DFT results

Ba2NF (I41/amd) / r2SCAN / magnitude of the N quadrupole coupling constant: 0.863 MHz / highest-frequency N NQR line: 0.647 MHz / principal EFG component Vzz at the F site: -0.173 ×10²¹ V/m² / EFG asymmetry (F): 0.00